First-principles data

We ran hybrid DFT (HSE06) on Ru2IrO6 in P-3m1 (+0.8% biaxial strain in the (0001) plane) and found that its theoretical band gap is 0.00 eV. When Ag2CdBr2I2 in #1 is calculated with hybrid DFT (HSE06), the theoretical minimum direct band gap is 2.954 eV, the G_H is 4.82 GPa, the E_Hill is 12.60 GPa, the isotropic Poisson ratio (VRH) is 0.307, the aggregate compressional wave velocity V_P is 1.900 km/s and the S-wave velocity of the polycrystalline material is 1.003 km/s.